Simulation summary

Q: What does r2SCAN give for largely disordered RuZr/amorphous HfSiO4, interfacial oxygen 7 nm⁻² (remark: a learned potential made the glass; this method failed its lab check)?
A: The effective work function is 4.176 eV.

Task: estimate the r²SCAN+rVV10 result for I-42d ZnSnP2(110)/P-4m2 CdZnTe2(100) [zincblende (110)].
Answer: work of separation 0.60 J/m², shortest distance across 2.47 Å and interface dipole 0.59 eV

Q: What does r²SCAN with hybrid band edges give for amorphous Tb0.7Ba0.3O0.98N0.25 in contact with 4H-SiC (remark: a learned potential made the glass; this method failed a lab check: barrier for electrons; 4f levels left out)?
A: The electron barrier is -0.123 eV.

Q: What does r²SCAN+rVV10 with HSE06 band edges give for P-4m2 AlGaAs2(112) [zincblende (110)] covered by I23 Bi12SiO20(110)?
A: The valence offset (film less substrate) is -2.03 eV.